crystal  symmetry  case  method  remark  result
ionizing collision of an electron with a free WO(NH₂) molecule producing W(NH₂) + O⁺ + 2e  -  -  r²SCAN-D4//ωB97X-D3(BJ)  not checked against measurements; a ground state's spin is unsure  minimum energy thermochemically required for the reaction at 0 K 21.56 eV
Cu  Fm3̄m  pair of substitutional In and Pd atoms on the Cu sublattice, 108-atom host supercell  DFT-r2SCAN  -  d(In–Pd) in the lowest-energy structure found 2.63 Å
formation of the InO⁻ product ion from gas-phase InO(OH)⁻ by OH loss  -  -  ωB97M-V//ωB97X-D3(BJ)  not checked against measurements  E_diss at 0 K 2.39 eV
OSG (SiCOH) with one methyl group per Si atom (modeled as Si₂₂C₂₂O₃₃H₆₆)  -  one CH4 molecule, energetically preferred site in one glass model, centered 2.07 Å from the nearest atom of the unperturbed network, closest approach H–H at 2.50 Å  rev-vdW-DF2 on r²SCAN+rVV10 geometries  not checked against measurements; the glass is a bond-switching model  solution energy (relative to the free gas, negative if bound) -0.22 eV
gaseous GeCl3(OPh)  -  -  PBE0-D3(BJ)  -  shortest Ge-Cl bond length (center to ligand) 2.106 Å; largest Ge-Cl separation between central Ge and a ligand Cl 2.118 Å; interatomic distance between the central germanium atom and the oxygen atom of the ligand 1.751 Å; central Ge atomic charge from intrinsic atomic orbitals 1.20 e; net Bader charge on the Ge center 2.12 e
Al in place of one Mo atom in the top plane of the Mo(100) surface  -  -  RPBE on rescaled rev-vdW-DF2 geometries  the same calculation in rev-vdW-DF2 missed its lab check on pure metals  ΔE_sub (Al from Al(s), Mo to Mo(s)) -1.49 eV; segregation energy E_seg with respect to the same type of site at a depth of 4.6 Å (negative if this site is favoured) -1.36 eV
Co adatom on free-standing monolayer h-BN  -  -  DFT-HSE06  such sites, shapes and spins missed their lab check  net spin magnetic moment (q = -1) 2 μ_B; shortest Co–B bond length, charge state -1 2.19 Å; Bader partial charge on the Co atom, cell charge -1 -0.43 e
amorphous 4:2:3 indium-gallium-zinc oxide  -  O atom (bonded to 3 In; 2.06 Å from the defect) at interstitial H (charge +1; as a hydroxyl; nearest metals Zn at 2.4 Å, In at 2.5 Å, Zn at 2.5 Å, In at 2.6 Å and In at 2.6 Å)  DFT-r2SCAN  such values missed their lab check; a learned potential made the glass  ¹⁷O C_Q 5.39 MHz; EFG asymmetry parameter η 0.51